Computed values

HfSnO4 in Cmmm (under uniaxial strain of +2.4% in the [100] direction, other dimensions fixed) was studied in GGA-PBEsol, where its energy relative to the unstrained structure equals 7.943 meV per atom and its uniaxial stress σ (positive in tension) equals 8.775 GPa.